Calculated properties

(100) silicon with a 2×1 dimer reconstruction and every dimer atom singly H-terminated, etch step (*Si)2(*SiH)SnH + F2(g) → (*Si)(*SiH)SnHF + *SiF (F2 breaking the Sn-Si back bond; Sn in place of the reacting Si atom), 1.18 nm² surface cell / r2SCAN+rVV10 / ΔE_ZPE for forming the product from the separated reactants: 0.04 eV